Crystal	Symmetry	System	Method	Remark	Q<sub>int</sub> (equilibrium, Hf-rich, from the most stable site) [eV]	Q<sub>int</sub> (equilibrium, C-rich, from the most stable site) [eV]
cubic HfC (hafnium monocarbide)	Fm-3m	Fe dissolved, Δμ<sub>i</sub> ≤ 0 and vacancy E<sub>f</sub> ≥ 0 as the only bounds on the rich limits, no limits from other compounds	RPBE on r2SCAN geometries	not checked against measurements	3.13	4.25